Compound & Space group & Case & Functional & Remark & Result \\
\hline
tetragonal P4mm BaTiO3 (001) grown on a SrO-terminated SrRuO3(001) bottom electrode and capped with an Ir(001) top electrode, in short circuit & - & 17 cation planes thick, ending in TiO2, cubic perovskite SrRuO3 and fcc Ir strained to fit the film, abrupt single-domain model, polarized away from the top interface, reached by spontaneous reversal from the opposite polarity, planes counted from the interface that the polarization points away from & r²SCAN+rVV10 & not checked against measurements & density of states at the Fermi level in cation plane 7 4.4e-05 per eV per cation; density of states at the Fermi level in cation plane 8 5.3e-07 per eV per cation; density of states at the Fermi level in cation plane 9 5.7e-06 per eV per cation; density of states at the Fermi level in cation plane 10 1.2e-07 per eV per cation; density of states at the Fermi level in cation plane 11 1.7e-05 per eV per cation; density of states at the Fermi level in cation plane 12 1.1e-06 per eV per cation \\
4H-SiC & P63mc & Mg on Si's site next to Sc on Si's site, 4H polytype, charge +1, spin 2, on the hexagonal site of Si and the quasi-cubic site of Si, about Cs symmetry, nucleus: Sc with 5 C at 2.09 to 2.87 Å, part of the defect, 2.16 Å from the atom with the most spin & PBEsol on HSE06 geometries & transition-metal guests' couplings missed their lab check; the ground state is unsure; not a gapped ground state in this method & isotropic ⁴⁵Sc hyperfine coupling a 4.59 MHz; axial ⁴⁵Sc hyperfine coupling b (A∥ = a + 2b) 6.88 MHz \\